{"compound": "hydroxylated α-cristobalite SiO₂(101) (single silanols, 4.9 OH/nm²)", "system": "C atom (in C10H16, which has no bond to the surface; bonded to H and 3 C) of reacted Sr(C5Me5)2 (split into C10H15Sr (on O) and C10H16 (with H from the slab, with no bond to the surface)), adsorbed at an areal density of 0.61/nm²", "method": "HSE06 ΔSCF on r²SCAN+rVV10 geometries", "remark": "not checked against measurements; other products may be lower", "core-level C 1s binding-energy shift (relative to C bonded to 3 C and Sr in gaseous Sr(C5Me5)2) [eV]": 1.24}
{"compound": "the gas-phase protolysis PtF6 + HN(CH3)2 → Pt(N(CH3)2)F5 + HF", "method": "ωB97M-V//ωB97X-D3(BJ)", "remark": "this method missed its lab check on activation energies; strong spin-orbit coupling is left out", "Δ‡H at 298 K (triplet PES, referenced to separated reactants) [kJ/mol]": -136.9}
{"compound": "amorphous In-Zn mixed oxide with a molar In-to-Zn ratio of 1:2", "system": "Zn atom (bonded to 4 O; 3.35 Å from the defect) at an O vacancy (charge +2; the missing O was bonded to 1 In and 3 Zn; nearest metals Zn at 2.0 Å, Zn at 2.1 Å, Zn at 2.5 Å, In at 2.8 Å and In at 2.9 Å)", "method": "r2SCAN", "remark": "not checked against measurements; a learned potential made the glass; includes a lasting rearrangement of the glass; without the cell's charged background, about 0.2 eV higher per unit of positive charge; with the core hole its sign may differ", "ΔE_B(Zn 1s, initial state) with respect to the pristine-film Zn average [eV]": -0.02, "initial-state Zn 1s core-level shift (CLS) from the same atom's binding energy in the pristine structure [eV]": 0.14}
{"compound": "4H-silicon carbide", "system": "Re replacing Si (Re_Si), 4H polytype, charge +2, spin 1/2, on the quasi-cubic site of Si, about C1 symmetry, nucleus: Si with 4 C at 1.86 to 1.92 Å, 3.11 Å from the atom with the most spin, mean of 3 alike", "method": "HSE06", "remark": "the isotropic part lacks core polarization", "²⁹Si A-tensor principal component of least magnitude [MHz]": -43.6, "median-magnitude eigenvalue of A(²⁹Si) [MHz]": -44.0, "²⁹Si A-tensor eigenvalue of greatest magnitude [MHz]": -56.8}
{"compound": "subsurface Cl interstitial in TiN(100)", "system": "1.4 Cl atoms/nm², lowest-energy site 2.15–4.3 Å below the surface", "method": "RPBE on rescaled rev-vdW-DF2 geometries", "remark": "the same calculation in rev-vdW-DF2 missed its lab check on pure metals", "ΔE_abs(Cl) vs. HCl(g) − ½ H₂(g) (< 0 exothermic) [eV]": 10.30, "relative energy (on-surface chlorine taken as zero) [eV]": 11.56}
{"compound": "O interstitial in low-density amorphous InGaZnO₄ (5.53 g/cm³)", "system": "at a site where it rests at charge 0 as a peroxide ion, with O bonded to Ga at 1.86 Å, and O bonded to Zn at 2.12 Å, Zn at 2.14 Å, In at 2.22 Å", "method": "HSE06 (relaxed in HSE06)", "remark": "a learned potential made the glass; not checked against measurements, and a related check on crystals missed; one site in one model; the glass itself moved as HSE06 relaxed it", "(0/-1) level's depth below the conduction band minimum [eV]": 0.84, "(0/-1) level relative to the valence band maximum [eV]": 1.93}
{"compound": "amorphous InGaZnO_x (In/Ga/Zn molar ratio 5/1/3)", "system": "O atom (bonded to 1 In and 2 Ga at 1.86 to 2.17 Å), sample 6, generated by quenching, no defect introduced", "method": "r2SCAN", "remark": "such values missed their lab check; a learned potential made the glass", "oxygen-17 quadrupolar coupling C_Q [MHz]": 6.22, "asymmetry η_Q of the quadrupole coupling tensor": 0.09}
{"compound": "Ce_Ti-doped cubic SrTiO₃ (Pm-3m) at 6.25% Ti-site occupancy (1.0×10^21 cm^-3)", "system": "neutral dopants in a periodic supercell, undoped r2SCAN lattice parameters, without SOC", "method": "r2SCAN", "remark": "not checked against measurements; forms that distort the whole host were lower", "v_doped/v_undoped (conduction band velocity, supercell folding corrected, at the filling level for one electron per dopant)": 1, "unfolded conduction-band spectral weight at the Fermi level expected for one electron per dopant [%]": 72, "Ce-derived fraction of the conduction band (CB) at the nominal Fermi level for one electron per impurity [%]": 0.4, "projected weight of the undoped conduction band on the atom to be replaced, at the level one electron per dopant would reach [%]": 6.0}
{"compound": "HZO", "space_group": "Pc", "system": "Rh replacing Hf (Rh_Hf), total magnetization (μB): 1 for q = 0, 0 for q = -1", "method": "HISS", "remark": "this method missed its lab check", "(0/-1) level relative to the valence band maximum [eV]": 2.27, "(0/-1) level's depth below the conduction band minimum [eV]": 4.23}
{"compound": "(2×2)-O/Ru(0001) (0.25 ML, hcp hollow)", "system": "C atom (bonded to 3 H and C; one of 3 alike) of intact adsorbed tBuCOOH, adsorbed at an areal density of 0.99/nm²", "method": "RPBE ΔSCF on r²SCAN+rVV10 geometries", "remark": "not checked against measurements; the hole is probably overscreened in this small cell; a charge-transfer final state, so the main line may lie higher", "core-level C 1s binding-energy shift (relative to C bonded to 3 H and C in gaseous tBuCOOH, a mean over 3 such atoms, after adding the adsorbate-free surface's work function) [eV]": -0.03}
{"compound": "surface reaction SiHI_ads → SiH_ads + I_ads on Ti₅Si₃(0001), Si/Ti termination", "method": "harmonic transition-state theory on RPBE//rev-vdW-DF2", "remark": "the program warned about an electronic state; the barrier may be far too high, as the top wasn't joined to the reactant; no saddle, as the path falls straight to the products", "log10 k_fwd (s⁻¹) at 200 °C": 4.5, "log10 k_fwd (s⁻¹) at 300 °C": 5.9, "log10 k_fwd (s⁻¹) at 400 °C": 6.9, "lg(k_rev/s⁻¹) at 300 °C, site-normalised, unit coverages": -1.9}
{"compound": "Cu", "space_group": "Fm-3m", "system": "Mn-F pair (Mn on Cu's site and F on Cu's site), 108-site supercell", "method": "r2SCAN", "remark": "not checked against measurements; only an order of magnitude, with no vibrational entropy", "base-10 logarithm of the mass-action constant for pair formation at 100 °C (dilute solution, concentrations per host atom)": 4.0, "base-10 logarithm of the mass-action constant for pair formation at 400 °C (dilute solution, concentrations per host atom)": 2.1}
{"compound": "clean (110)-oriented InP surface", "system": "Hf atom (bonded to 4 N, and to P of the surface) of intact adsorbed Hf(NMe2)4, adsorbed at an areal density of 0.68/nm²", "method": "r²SCAN ΔSCF on r²SCAN+rVV10 geometries", "remark": "its lab check passed, but had no case like this; its calibration, in a metal, may not carry over; less sure for a transition metal in a compound", "Hf 4f7/2 core-level binding energy (CLBE, from the surface's pre-adsorption vacuum level, aligned to one measured peak) [eV]": 20.78}
{"compound": "extra Mn atom in organosilicate glass (SiCOH) with one methyl group to each Si", "system": "charge state q = 0, lowest-energy site per supercell, averaged over supercells", "method": "r2SCAN", "remark": "this method missed its lab check; the glass is a bond-switching model", "d_NN of Mn [Å]": 1.69}
{"compound": "B diffusion along the Σ5 (001) twist grain boundary in bcc Mo", "method": "r2SCAN", "remark": "this method missed its lab check", "activation energy for diffusion along [310] (including any defect formation energy) [eV]": 1.88, "activation energy for diffusion along [1̄30] (including any defect formation energy) [eV]": 1.88, "activation energy in the easiest direction minus the bulk value [eV]": 0.59, "difference between grain-boundary and bulk activation energies plus segregation energy (lowest-barrier direction) [eV]": -2.86}
{"compound": "(0001)-oriented beta-Si₃N₄ with surface concentrations of 6.0 NH₂/nm2 and 6.0 NH/nm2", "system": "reaction Ta-N-H* + AlMe3 → Ta-N-AlMe2* + CH4 (next cycle's ligand exchange; following N-H* + TaCl5 → N-TaCl4* + HCl and then N-TaCl4* + NH3 → N-TaCl3(NH2)* + HCl and then N-TaCl3(NH2)* + NH3 → N-TaCl2(NH2)2* + HCl and then N-TaCl2(NH2)2* + NH3 → N-TaCl(NH2)3* + HCl and then N-TaCl(NH2)3* + NH3 → N-Ta(NH2)4* + HCl; the grafted Ta is bonded to one NH of the surface), slab area 1.50 nm² per cell", "method": "rev-vdW-DF2//r²SCAN+rVV10", "remark": "not checked against measurements", "E(pre-reaction complex) − E(surface) − E(gas-phase reactant) [eV]": -1.52, "ΔE from infinitely separated reactants to infinitely separated products [eV]": -2.13, "ΔE_rxn (separated reactants → separated products, best site found) [eV]": -2.23, "net energy change for adsorption plus surface reaction, starting from separated reactants and excluding product desorption [eV]": -2.21, "energy of desorption of the volatile reaction product [eV]": 0.08}
{"compound": "polar orthorhombic (Pca21) Hf0.5Zr0.5O2 with Y on 6.25% of the cation sites and Ta on 6.25% of the cation sites", "system": "(001) film at -2% biaxial strain, one quasi-random Hf14Zr14Y2Ta2O64 cell, lowest unconstrained path found for polarization reversal in 32 formula units", "method": "HSE06 on r²SCAN+rVV10 geometries", "calculated E_g (at the transition state) [eV]": 5.39}
{"compound": "HfO2", "space_group": "Pca21", "system": "Si on Hf's site next to Si on Hf's site, charge -1, spin 1/2, about C1 symmetry, nucleus: O with 1 Si at 1.65 Å and 2 Hf at 2.19 to 2.21 Å, 1.65 Å from the atom with the most spin", "method": "HSE06", "remark": "this charge is never the stable one; the electron may be partly the host's own", "¹⁷O Fermi contact term [MHz]": -71.3, "¹⁷O dipolar hyperfine coupling T (A∥ = a_iso + 2T) [MHz]": -12.0, "quadrupolar coupling constant χ of oxygen-17 [MHz]": 3.31, "asymmetry of the EFG tensor": 0.83, "∫(ρ↑ − ρ↓) dV over the atom's Voronoi cell [electrons]": 0.072, "net s-electron spin within the atom's projector augmented-wave sphere [electrons]": 0.008}
{"compound": "gas-phase dissociative electron attachment e⁻ + GaMe(OSiMe3) → GaMe + OSiMe3⁻", "method": "CCSD(T)//ωB97X-D3(BJ)", "remark": "not checked against measurements", "0 K thermochemical threshold energy [eV]": 0.13}
{"compound": "bare W(110) slab", "system": "C atom (bonded to 2 H and 2 C; C-C 1.51 to 1.52 Å) of intact adsorbed BuSH, adsorbed at an areal density of 0.88/nm²", "method": "r²SCAN ΔSCF on r²SCAN+rVV10 geometries", "remark": "not checked against measurements; at best metastable, as a reacted form is lower", "core-level C 1s binding-energy shift (relative to C bonded to 2 H and 2 C in gaseous BuSH, 1.52 and 1.53 Å from its heavy neighbours, after adding the adsorbate-free surface's work function) [eV]": -0.82, "initial-state part of the C 1s shift (relative to C bonded to 2 H and 2 C in gaseous BuSH, 1.52 and 1.53 Å from its heavy neighbours, after adding the adsorbate-free surface's work function) [eV]": 1.26, "final-state (screening) part of the C 1s shift (relative to C bonded to 2 H and 2 C in gaseous BuSH, 1.52 and 1.53 Å from its heavy neighbours, after adding the adsorbate-free surface's work function) [eV]": -2.08}
{"compound": "sapphire (aluminum oxide)", "system": "pair made of Zr replacing Al and Ge replacing Al (Zr_Al–Ge_Al), charge -1, spin 1/2, about C3 symmetry, nucleus: O with 4 Al at 1.81 to 2.02 Å, 4.2 Å from the atom with the most spin, mean of 3 alike", "method": "HSE06", "remark": "the sign means little, as η is near 1", "quadrupolar coupling constant χ of oxygen-17 [MHz]": 2.16, "asymmetry of the EFG tensor": 0.98}
{"compound": "c-indium(III) oxide", "system": "As replacing O (As_O), charge state +3, off-site As (interstitial–vacancy-like), free-carrier scattering neglected, defect concentration 1×10²⁰ cm⁻³", "method": "r²SCAN + T-matrix and Boltzmann transport", "remark": "this method missed its lab check on dopants that give free carriers", "average phonon-defect relaxation rate 1/τ at 0.5 THz, mass mismatch only [ns⁻¹]": 0.0041, "average phonon-defect relaxation rate 1/τ at 1 THz, mass mismatch only [ns⁻¹]": 0.067, "average phonon-defect relaxation rate 1/τ at 1.5 THz, mass mismatch only [ns⁻¹]": 0.37, "average phonon-defect relaxation rate 1/τ at 2 THz, mass mismatch only [ns⁻¹]": 1.4, "average phonon-defect relaxation rate 1/τ at 3 THz, mass mismatch only [ns⁻¹]": 5.3, "average phonon-defect relaxation rate 1/τ at 4 THz, mass mismatch only [ns⁻¹]": 8.6}
{"compound": "solid MgO", "space_group": "Fm-3m", "system": "etch reaction MgO(s) + 2 HCl(g) + CH3CN(g) → MgCl2(CH3CN)(g) + H2O(g)", "method": "HSE06-D3(BJ)//r²SCAN+rVV10", "remark": "only r2SCAN+rVV10 has a lab check's verdict", "overall reaction energy, normalised to the number of atoms removed [eV]": 0.54}
{"compound": "GaAlSb₂", "space_group": "P4̄m2", "system": "Ag replacing Al (Ag_Al), atomically ordered alloy, each species in equilibrium with its pure elemental phase", "method": "rev-vdW-DF2 with HSE06 band edges", "remark": "not checked against measurements", "defect formation energy with E_F halfway between the VBM and CBM [eV]": 1.71, "equilibrium charge state for a mid-gap Fermi level [e]": -2}